Crystal  Symmetry  Case  Method  Remark  Result
δ-TiN  -  -  DFT-PBEsol  -  electronic DOS in a window of about ±0.4 eV centered on the Fermi energy 0.406 states/eV per atom
NiPtAuZn  #123  (1+1) SL  r2SCAN+SOC  -  electronic DOS in a window of about ±0.4 eV centered on the Fermi energy 0.705 states/eV per atom; maximum atom-resolved spin moment 0.550 Bohr magnetons; maximum magnitude of the site-projected orbital moment 0.025 Bohr magnetons
LaIr2AsSi  #107  -  DFT-PBEsol  -  reflectance (589 nm) 45.12 %; refractive index n (λ = 589 nm) 3.159; imaginary part of the refractive index at 589 nm 2.394; refractive index n (λ = 193 nm) 2.198; imaginary part of the refractive index at 193 nm 2.220
TaMnO2F4  #123  (1+1) SL  SCAN+rVV10  -  magnetization M 0.48 μB per atom
CeAuGe  #186  -  TM  -  calculated band gap 0.00 eV
Gd2VAsO8  #51  (2+2) SL  HISS  doubtful  hole effective mass (harmonic mean over directions) 1.633 m₀
LaCeCu2Si2  P-6m2  2 + 2 superlattice  DFT-PBEsol  -  crystal density 6.449 g/cm^3; mean NN distance 2.626 Å; lattice parameter a 4.142 Å; c-axis length 16.03 Å; average distance from Ce to its 12 nearest neighbors 3.057 Å; average distance from La to its 12 nearest neighbors 3.184 Å
ZnRuPt3  #10  (1+1) SL  DFT-r2SCAN  -  calculated band gap 0.00 eV